Computed values

According to HSE06, a neutral Zn vacancy (next to 4 Cu, 2 Rh and 6 Zn) in RhCu2Zn5 [C2/m] (32-atom cell) has a density of states within about 0.4 eV of the Fermi level of 0.227 states/eV per atom.

At the LDA level, Co5CuAl6 [#65] shows a density of states within about 0.4 eV of the Fermi level of 0.566 states/eV per atom and a largest spin moment on one atom of 0.000 μB.

At the HSE06 level, Y2IrAuC [#123] shows a formation energy of -0.8 eV/atom.

According to PET-OMat-S (machine-learned potential), substitutional Ge on the Si site in Ti2VSi2 [#127] (1 in 12) has a substitution energy of 0.4 eV.

At the GGA-PBEsol level, the (11-20) ScZrN2 surface [#166] (6.4 Å film) shows a calculated band gap of 0.0 eV.

At the GGA-PBEsol level, the (10-10) surface of CdHgS2 [R-3m] (7.1 Å film) shows an ionization energy of 5.0 eV.

At the r²SCAN level, Ag4Al3 [Immm] shows a density of states within about 0.4 eV of the Fermi level of 0.252 states/eV per atom.

According to HSE06, the (11-20) Ru2PtAg surface [#160] (4.1 Å film) has a calculated band gap of 0.0 eV.

According to r²SCAN, neutral P on the Rh site (4-fold site) in LaRh2P2 [#139] (30-atom cell) has a mean outward shift of the defect site's first shell of neighbours of 0.204 Å and a largest shift of a host atom of 0.232 Å.

At the sX-LDA level, Bi2O2Te [#139] shows a calculated gap between filled and empty levels of 0.093 eV.

At the HSE06 level, Mg2GeO4 [#141] shows a calculated widest gap near the Fermi level of 5.282 eV and a calculated gap between filled and empty levels of 5.282 eV. In the lab, Mg2GeO4 (spinel, Fd-3m) shows an optical gap of 5.1 eV (film, spectroscopic ellipsometry).

At the HSE06 level, Ba5SnS6 [C2/m] shows a volume of 32 Å³/atom.

According to r²SCAN, the (110) Gd3CuO6 surface [#2] (8.8 Å film) (remark: doubtful: the cells may differ in a second way, such as a distortion that only some of them made, so their differences needn't come from the stated change) has an electron affinity of 4.9 eV.

According to HSE06, the (001) PbTe2 surface [#205] (7.6 Å film) has a calculated smallest direct gap of 1.418 eV.

At the HSE06 level, the (100) BaMgAuGa2 surface [#44] (6.7 Å film) shows a calculated band gap of 0.0 eV.

At the r²SCAN level, MgCu2GeSe4 [#121] shows a volume of 23 Å³/atom.

At the HISS level, the (010) YNb2O6 surface [#12] (5.7 Å film) (remark: doubtful: it includes the strain energy of another functional's geometry) shows a surface energy of 1.0 J/m2.

At the GGA-PBEsol level, the (100) RhAu3Cu4 surface [#12] (8.0 Å film) (remark: doubtful) shows a density of states within about 0.2 eV of the Fermi level of 0.486 states/eV per atom.

At the WC level, the (101) VMn5Ga4 surface [#123] (11.1 Å film) (remark: doubtful) shows a density of states within about 0.2 eV of the Fermi level of 0.698 states/eV per atom, a spin polarisation near the Fermi level of -42.89 % and a largest spin moment on one atom of 3.952 μB.

At the LDA level, the (100) KNi2Sb2P2 surface [#71] (15.7 Å film) shows a work function of 4.1 eV.

According to mBJ, Ca3MgSO3 [Amm2] has a hole mass (harmonic mean over directions) of 0.965 m_e.

At the r²SCAN level, a (100)-cut slab of Ti2WB2 (about 9 Å thick (on the ordered crystal's own axes)) shows a density of states within about 0.2 eV of the Fermi level of 0.543 states/eV per atom.

At the r²SCAN level, Ti2Ag3AuGa2 [#99] shows a density of states within about 0.4 eV of the Fermi level of 0.511 states/eV per atom, a spin polarisation near the Fermi level of 10.02 %, a largest spin moment on one atom of 0.991 μB and an energy of mixing from TiAu2Ga and TiAg2Ga in the P4/mmm structure of -9.001 meV/atom.

At the GGA-PBEsol level, the (100) CaTi2Ga4 surface [#139] (3.4 Å film) shows a surface energy of 1.6 J/m2.